DFT results

We ran r²SCAN on HSE06 geometries on substitutional indium next to iron at an interstitial site (In(Si)–Feᵢ) in c-elemental silicon (charge 0, spin 3/2, about C2v symmetry, nucleus: In with 4 Si at 2.51 to 2.62 Å and 1 Fe at 2.74 Å, part of the defect, 2.74 Å from the atom with the most spin) and found that its net spin on the atom (in its Voronoi cell) is 0.068 electrons.